{"compound": "monoclinic GdCa2SbO6", "space_group": "Pc", "method": "r²SCAN", "magnitude of the Gd spin magnetic moment with spin-orbit coupling [μ_B]": 6.83, "total spin mag. moment incl. SO coupling [μB per formula unit]": 6.97}
{"compound": "CuTaVS4", "space_group": "Imma", "method": "r²SCAN", "nearest-neighbour bond length d(Cu–S) [Å]": 2.23, "nearest-neighbour bond length d(Ta–S) [Å]": 2.44, "nearest-neighbour bond length d(V–S) [Å]": 2.45}
{"compound": "rhombohedral Au4Sc3Y", "space_group": "R-3m", "method": "r²SCAN", "Fermi-level DOS projected onto Y 4d orbitals (per eV per Y atom)": 0.79, "Fermi-level DOS projected onto Sc 3d orbitals (per eV per Sc atom)": 0.70, "Fermi-level DOS projected onto Au 5d orbitals (per eV per Au atom)": 0.083}
{"compound": "tetragonal W3Si4", "space_group": "I4/mmm", "method": "r²SCAN", "unscreened plasma energy of the conduction electrons [eV]": 2.75, "minimum Drude plasma frequency over polarization directions [eV]": 2.67, "energy of the lowest-lying plasmon [eV]": 23.28, "solar absorptance of an opaque sample [%]": 50, "visible light transmittance of a 10 nm film [%]": 21, "hyperbolic bandwidth [eV]": 0.00}